DFT results

compound & space group & method & result \\
\hline
Hf6PtAl2 & P-62m & PBEsol, quasi-harmonic to first order & average linear thermal expansion coefficient from 300 to 1000 K calculated with PBEsol 9.9 ppm/°C; average linear thermal expansion coefficient at 300 K (PBEsol) 9.6 ppm/°C; mode-averaged Grüneisen parameter at 300 K calculated with the PBEsol functional 1.79; PBEsol temperature derivative of pressure at constant volume at 300 K 3.67 MPa/K \\
BaPt2Cd4 & P42/mnm & PBEsol, quasi-harmonic to first order & average linear thermal expansion coefficient from 300 to 1000 K calculated with PBEsol 14.4 ppm/°C; average linear thermal expansion coefficient at 300 K (PBEsol) 14.0 ppm/°C; mode-averaged Grüneisen parameter at 300 K calculated with the PBEsol functional 1.81; PBEsol temperature derivative of pressure at constant volume at 300 K 3.37 MPa/K \\
PrAgAs$_2$ & Pnma, no. 62 & PBEsol, quasi-harmonic to first order & average linear thermal expansion coefficient from 300 to 1000 K calculated with PBEsol 12.3 ppm/°C; average linear thermal expansion coefficient at 300 K (PBEsol) 12.1 ppm/°C; mode-averaged Grüneisen parameter at 300 K calculated with the PBEsol functional 1.59; PBEsol temperature derivative of pressure at constant volume at 300 K 3.00 MPa/K \\
Ga3Si5P2 & R3m & PBEsol, quasi-harmonic to first order & average linear thermal expansion coefficient from 300 to 1000 K calculated with PBEsol 3.4 ppm/°C; average linear thermal expansion coefficient at 300 K (PBEsol) 2.5 ppm/°C; mode-averaged Grüneisen parameter at 300 K calculated with the PBEsol functional 0.36; PBEsol temperature derivative of pressure at constant volume at 300 K 0.62 MPa/K \\
La$_2$NiGa$_{10}$ & I4/mmm, no. 139 & PBEsol, quasi-harmonic to first order & average linear thermal expansion coefficient from 300 to 1000 K calculated with PBEsol 15.4 ppm/°C; average linear thermal expansion coefficient at 300 K (PBEsol) 14.8 ppm/°C; mode-averaged Grüneisen parameter at 300 K calculated with the PBEsol functional 1.68; PBEsol temperature derivative of pressure at constant volume at 300 K 3.61 MPa/K \\
Yb2Pd3Ge5 & Ibam & PBEsol, quasi-harmonic to first order & average linear thermal expansion coefficient from 300 to 1000 K calculated with PBEsol 13.9 ppm/°C; average linear thermal expansion coefficient at 300 K (PBEsol) 13.3 ppm/°C; mode-averaged Grüneisen parameter at 300 K calculated with the PBEsol functional 1.82; PBEsol temperature derivative of pressure at constant volume at 300 K 4.05 MPa/K \\
Ni3InAs & Pbcm & PBEsol, quasi-harmonic to first order & average linear thermal expansion coefficient from 300 to 1000 K calculated with PBEsol 15.0 ppm/°C; average linear thermal expansion coefficient at 300 K (PBEsol) 14.3 ppm/°C; mode-averaged Grüneisen parameter at 300 K calculated with the PBEsol functional 2.26; PBEsol temperature derivative of pressure at constant volume at 300 K 6.61 MPa/K \\
Ir$_3$Sn$_7$ & Im-3m, no. 229 & PBEsol, quasi-harmonic to first order & average linear thermal expansion coefficient from 300 to 1000 K calculated with PBEsol 11.2 ppm/°C; average linear thermal expansion coefficient at 300 K (PBEsol) 10.6 ppm/°C; mode-averaged Grüneisen parameter at 300 K calculated with the PBEsol functional 2.05; PBEsol temperature derivative of pressure at constant volume at 300 K 3.99 MPa/K \\
Pr$_2$MgGe$_2$ & P4/mbm, no. 127 & PBEsol, quasi-harmonic to first order & average linear thermal expansion coefficient from 300 to 1000 K calculated with PBEsol 12.2 ppm/°C; average linear thermal expansion coefficient at 300 K (PBEsol) 11.9 ppm/°C; mode-averaged Grüneisen parameter at 300 K calculated with the PBEsol functional 1.49; PBEsol temperature derivative of pressure at constant volume at 300 K 2.46 MPa/K \\
CPRu₂Tb & Cmcm, No. 63 & PBEsol, quasi-harmonic to first order & average linear thermal expansion coefficient from 300 to 1000 K calculated with PBEsol 7.4 ppm/°C; average linear thermal expansion coefficient at 300 K (PBEsol) 6.7 ppm/°C; mode-averaged Grüneisen parameter at 300 K calculated with the PBEsol functional 1.71; PBEsol temperature derivative of pressure at constant volume at 300 K 4.17 MPa/K \\
Ag₂Si₂Tb & I4/mmm, No. 139 & PBEsol, quasi-harmonic to first order & average linear thermal expansion coefficient from 300 to 1000 K calculated with PBEsol 13.4 ppm/°C; average linear thermal expansion coefficient at 300 K (PBEsol) 12.7 ppm/°C; mode-averaged Grüneisen parameter at 300 K calculated with the PBEsol functional 1.99; PBEsol temperature derivative of pressure at constant volume at 300 K 4.26 MPa/K \\
Y$_4$PdGa$_{12}$ & Im-3m, no. 229 & PBEsol, quasi-harmonic to first order & average linear thermal expansion coefficient from 300 to 1000 K calculated with PBEsol 15.7 ppm/°C; average linear thermal expansion coefficient at 300 K (PBEsol) 15.2 ppm/°C; mode-averaged Grüneisen parameter at 300 K calculated with the PBEsol functional 1.77; PBEsol temperature derivative of pressure at constant volume at 300 K 3.89 MPa/K \\
B₂Mg₂Rh₅Zn & P4/mbm, No. 127 & PBEsol, quasi-harmonic to first order & average linear thermal expansion coefficient from 300 to 1000 K calculated with PBEsol 10.3 ppm/°C; average linear thermal expansion coefficient at 300 K (PBEsol) 9.3 ppm/°C; mode-averaged Grüneisen parameter at 300 K calculated with the PBEsol functional 1.82; PBEsol temperature derivative of pressure at constant volume at 300 K 5.26 MPa/K \\
molybdenum phosphide & P-6m2, no. 187 & PBEsol, quasi-harmonic to first order & average linear thermal expansion coefficient from 300 to 1000 K calculated with PBEsol 6.2 ppm/°C; average linear thermal expansion coefficient at 300 K (PBEsol) 5.4 ppm/°C; mode-averaged Grüneisen parameter at 300 K calculated with the PBEsol functional 1.48 \\
Zr3NiO & Cmcm & PBEsol, quasi-harmonic to first order & average linear thermal expansion coefficient from 300 to 1000 K calculated with PBEsol 8.9 ppm/°C; average linear thermal expansion coefficient at 300 K (PBEsol) 8.1 ppm/°C; mode-averaged Grüneisen parameter at 300 K calculated with the PBEsol functional 1.62 \\
HfAl$_4$C$_4$ & P-3m1, no. 164 & PBEsol, quasi-harmonic to first order & average linear thermal expansion coefficient from 300 to 1000 K calculated with PBEsol 7.5 ppm/°C; average linear thermal expansion coefficient at 300 K (PBEsol) 5.8 ppm/°C; mode-averaged Grüneisen parameter at 300 K calculated with the PBEsol functional 1.26; PBEsol temperature derivative of pressure at constant volume at 300 K 3.13 MPa/K \\
V12P7 & P-6 & PBEsol, quasi-harmonic to first order & average linear thermal expansion coefficient from 300 to 1000 K calculated with PBEsol 8.4 ppm/°C; average linear thermal expansion coefficient at 300 K (PBEsol) 7.4 ppm/°C; mode-averaged Grüneisen parameter at 300 K calculated with the PBEsol functional 1.65; PBEsol temperature derivative of pressure at constant volume at 300 K 4.74 MPa/K \\
La$_3$TiSb$_5$ & P6$_3$/mcm, no. 193 & PBEsol, quasi-harmonic to first order & average linear thermal expansion coefficient from 300 to 1000 K calculated with PBEsol 13.4 ppm/°C; average linear thermal expansion coefficient at 300 K (PBEsol) 13.1 ppm/°C; mode-averaged Grüneisen parameter at 300 K calculated with the PBEsol functional 1.73; PBEsol temperature derivative of pressure at constant volume at 300 K 2.63 MPa/K \\
barium metatantalate & Pbam, no. 55 & PBEsol, quasi-harmonic to first order & average linear thermal expansion coefficient from 300 to 1000 K calculated with PBEsol 8.3 ppm/°C; average linear thermal expansion coefficient at 300 K (PBEsol) 7.3 ppm/°C; mode-averaged Grüneisen parameter at 300 K calculated with the PBEsol functional 1.09; PBEsol temperature derivative of pressure at constant volume at 300 K 2.56 MPa/K \\
filled skutterudite LaOs4P12 & Im-3 & PBEsol, quasi-harmonic to first order & average linear thermal expansion coefficient from 300 to 1000 K calculated with PBEsol 7.0 ppm/°C; average linear thermal expansion coefficient at 300 K (PBEsol) 6.0 ppm/°C; mode-averaged Grüneisen parameter at 300 K calculated with the PBEsol functional 1.46; PBEsol temperature derivative of pressure at constant volume at 300 K 3.35 MPa/K \\